* a stack of α-In2Se3-type Ga2Se3 (fourfold side up), α-In2Se3-type Ga2Se3 (fourfold side down) and α-In2Se3-type Ga2Se3 (fourfold side down) (bottom to top) in AcBbA BaAcB AbBcA stacking, sites lettered from the bottom, anions in capitals: optB86b-vdW (remark: not checked against measurements; rough, as the gap is nearly or fully closed) average electrostatic potential at the atoms of layer 2 relative to those of layer 1 (layers numbered from the bottom) 102.4 mV, average electrostatic potential at the atoms of layer 3 relative to those of layer 2 (layers numbered from the bottom) -822.0 mV
* the aqueous cleavage of the Ge-Si bond of GeH-Si at a corner of a ten-atom cage cut from silicon and capped with H, as on a (111) face, with Si elsewhere (a cluster model of SiGe) by water, 3 further explicit waters, in pure water, an alternative to the lowest path found, direct path with no adduct: ωB97M-V/SMD//B3LYP-D4 (remark: this method missed its lab check; ωB97M-V's barriers for Ge and SiGe are far above those from measured etch rates) free energy of activation ΔG_act (25 °C, max. rise from reactants or any prior minimum) 200.3 kJ mol⁻¹
* gaseous tetrakis(diethylamido)zirconium (Zr(NEt2)4), Zr atom (bonded to 4 N), isolated molecule: HSE06 ΔSCF on r²SCAN+rVV10 geometries (remark: its lab check passed, but lacked some of these elements; its calibration, in a metal, may not carry over; less sure for a transition metal in a compound) Zr 3d5/2 XPS binding energy on the vacuum scale with single-line experimental calibration 185.09 eV
* fluorine substituting for oxygen in amorphous indium gallium zinc oxide (In:Ga:Zn = 2:1:3), at an O position whose bonds to In were 2.15, 2.18, 2.22 and 2.28 Å long before the defect was created: r2SCAN meta-GGA (remark: a learned potential made the glass; not checked against measurements; one site in one model) incorporation energy of ½F2 into the O vacancy (initial charge +2, final charge +1, Fermi energy at the CBM, negative if exothermic) -4.04 eV
* bare Mo(110) vs. a-Ta2O5 (4.7 OH/nm²), initial uptake of MoO2Cl2 after the inhibitor butylphosphonic acid (100 Pa; a layer with a one-molecule gap in each cell wherever it stays), 10 Pa precursor partial pressure: transition-state theory on optB88-vdW//r²SCAN+rVV10 (no better than guessing on published processes) (remark: r2SCAN+rVV10 missed its lab check on sticking probabilities; first steps on ideal surfaces, not a film's selectivity; one patch of a glass that a learned potential made; the slab has a lower form; this approach missed its lab check on selectivity) log10(R_Mo(110)/R_Ta2O5) for uptake at 250 °C -0.4
* HF-assisted hydrolysis of the B–F bond of [B(OH)3-F]⁻ in aqueous solution, 3 extra explicit H2O, [etchant] = 1 M, dissociative mechanism: PBE0-D3(BJ)/SMD//B3LYP-D4 (remark: this method missed its lab check; the change with temperature is unreliable) decadic logarithm of the Eyring–Polanyi rate per bond in s⁻¹ at 80 °C with etchant at 1 mol dm⁻³ 6.4
* gaseous ZnEt2(NHMe2)⁺, doublet, cation of: (dimethylamine)diethylzinc: ωB97X-D3(BJ) highest Hirshfeld spin population on one ethyl ligand 0.73, Hirshfeld spin population on the dimethylamine ligand 0.01
* the gas-phase dissociation V(O)H2⁺ (rearranged) → VH2⁺ (rearranged) + O: ωB97M-V//ωB97X-D3(BJ) (remark: not checked against measurements; unsure, as CCSD(T) disagrees) 0 K dissociation energy 5.45 eV
* post-reaction complex for the gas-phase ligand metathesis IrF6 + Al(CH3)2Cl → IrClF5 + Al(CH3)2F, quartet electronic state: ωB97X-D3(BJ) distance between the Al and F atoms that become bonded in the reaction 1.66 Å, Al-F MBO (bond formed on reaction) 1.11
* isolated neutral Te–Hf atom pair, state: lowest found, ratio: interaction energy / unscreened nuclear repulsion energy: scalar-relativistic r²SCAN (remark: not checked against measurements) screening function χ at an internuclear separation of 0.4 Å 0.0608, screening function χ at an internuclear separation of 0.45 Å 0.0471, screening function χ at an internuclear separation of 0.5 Å 0.0372, screening function χ at an internuclear separation of 0.6 Å 0.0242, screening function χ at an internuclear separation of 0.7 Å 0.0161, screening function χ at an internuclear separation of 0.8 Å 0.0109
* gas-phase reaction BCl3(PH3) → BCl3 + PH3: ωB97M(2)//PBE0-D3(BJ) (remark: this method missed its lab check) BDE_298 21.3 kJ mol⁻¹
* first intermediate in the aqueous cleavage of the Ge-Ge bond of Ge(OGeH3)3-GeH3 (a cluster model of germanium under its native oxide) by water, 3 further explicit waters, in pure water, associative path; at this point: adduct: ωB97M-V/SMD//B3LYP-D4 Wiberg bond index (WBI) for the Ge-Ge bond to the departing group 0.88, IAO charge on the central Ge atom 1.31 e, IAO-derived partial atomic charge on the Ge being displaced 0.22 e
* cation-codoped polar orthorhombic ZrO2 containing La (6.25% of cation sites) and Ta (6.25% of cation sites), σ = 0, Zr28La2Ta2O64 SQS (one configuration), monodomain, direction 1 = longest axis, direction 3 = +P defined from the fluorite structure: r²SCAN+rVV10 (remark: not checked against measurements) C44 83 GPa, C55 81 GPa, C66 116 GPa
* wurtzite AlN(0001) film sandwiched between two Pt(111) electrodes under short-circuit boundary conditions, single-domain film of 8 cation layers, abrupt interfaces, fcc-Pt coherently strained to the film: RPBE on r²SCAN+rVV10 geometries (remark: the same calculation in r2SCAN+rVV10 missed its lab check; an electrode reconstructed; includes any change in the interface's bonding) electron barrier change ΔΦn upon polarization switching (away from the electrode minus toward it) 0.02 eV
* Sc impurity replacing Hf at the 180° DW on (010) in the polar o-phase (Pca2_1) of HfO2, unflipped tetragonal distortion, zero polar-layer shift across the wall, q = -1, defect at x = 0, y = 0, z = 0 of the nonpolar parent cell, areal density 1/(53 Å²) on the wall: r²SCAN+rVV10 (remark: not checked against measurements; uncorrected for its images' field, which can attract the wall) Eb to the domain wall (positive if attractive) 0.000 eV, absolute difference in defect energy between the two domains 0.001 eV
* isolated neutral Si–Sn atom pair, lowest electronic state found, relative to the separated-atom limit: scalar-relativistic r²SCAN (remark: not checked against measurements; the basis may hold a barely bound electron too tightly) two-body interaction energy at 0.45 Å separation 1772.0 eV